Calculated properties

compound & space group & method & result \\
\hline
Ba$_{3}$Ta$_{2}$O$_{8}$ & No. 88 & Boltzmann equation in r2SCAN & relative coherence contribution to the lattice thermal conductivity at 300 K (BTE, r2SCAN) 35.39 %; ratio of the largest to the smallest principal lattice thermal conductivity at 300 K calculated with r2SCAN 1.11; minimum over directions of the r2SCAN lattice thermal conductivity (LTC) at 300 K 1.32 W/(m·K); mean fractional phonon linewidth ⟨Γ/ω⟩ at T = 300 K from r²SCAN 3.4 %; direction-averaged lattice contribution to the thermal conductivity at 300 K from Boltzmann transport theory at the r2SCAN level 1.42 W/(m·K) \\
RbY(SeO$_{3}$)$_{2}$ & No. 62 & Boltzmann equation in r2SCAN & relative coherence contribution to the lattice thermal conductivity at 300 K (BTE, r2SCAN) 30.49 %; r2SCAN Boltzmann-transport lattice thermal conductivity anisotropy (highest/lowest direction) at 300 K 2.53; minimum over directions of the r2SCAN lattice thermal conductivity (LTC) at 300 K 0.70 W/(m·K); mean relative phonon linewidth at 300 K (BTE, r2SCAN) 4.61 %; direction-averaged lattice contribution to the thermal conductivity at 300 K from Boltzmann transport theory at the r2SCAN level 1.14 W/(m·K) \\
dialuminum triselenide (Al$_{2}$Se$_{3}$) & No. 9 & Boltzmann equation in r2SCAN & relative coherence contribution to the lattice thermal conductivity at 300 K (BTE, r2SCAN) 1.58 %; r2SCAN Boltzmann-transport lattice thermal conductivity anisotropy (highest/lowest direction) at 300 K 1.66; κ$_{lat}$ along the lowest-conductivity axis (T = 300 K, BTE, r²SCAN) 4.23 W/(m·K); mean relative phonon linewidth at 300 K (BTE, r2SCAN) 0.95 %; direction-averaged lattice contribution to the thermal conductivity at 300 K from Boltzmann transport theory at the r2SCAN level 5.25 W/(m·K) \\
LiNbO3-type zinc metatitanate & - & Boltzmann equation in r2SCAN & relative coherence contribution to the lattice thermal conductivity at 300 K (BTE, r2SCAN) 11.08 %; r2SCAN Boltzmann-transport lattice thermal conductivity anisotropy (highest/lowest direction) at 300 K 1.10; κ$_{lat}$ along the lowest-conductivity axis (T = 300 K, BTE, r²SCAN) 5.18 W/(m·K); mean relative phonon linewidth at 300 K (BTE, r2SCAN) 3.35 %; direction-averaged lattice contribution to the thermal conductivity at 300 K from Boltzmann transport theory at the r2SCAN level 5.35 W/(m·K); mean phonon thermal conductivity κ$_{ph}$ at 300 K and 20 nm grain size calculated with the r2SCAN functional 2.66 W/(m·K) \\